Simulation summary

| Formula | Space group | Theory | Magnetic moment per atom [μB per atom] |
|---|---|---|---|
| Cu<sub>2</sub>PdSc<sub>8</sub> | #12 | DFT (r2SCAN) | 0.00 |
| CrHg<sub>3</sub>Se<sub>2</sub>F<sub>6</sub> | #164 | r²SCAN+U+rVV10 | 0.17 |
| MgAg<sub>2</sub>F<sub>8</sub> | #14 | DFT (r2SCAN) | 0.00 |
| OsYbO<sub>3</sub> | #63 | DFT (r2SCAN) | 0.12 |
| MnCu<sub>4</sub>S<sub>5</sub> | #82 | DFT (r2SCAN) | 0.00 |
| RbMn5S8 | P1 | DFT (r2SCAN) | 0.29 |
| CuNpCl6 | C2/m | r²SCAN+rVV10 | 0.25 |
| SrEu2NpO6 | C2/m | DFT (r2SCAN) | 0.00 |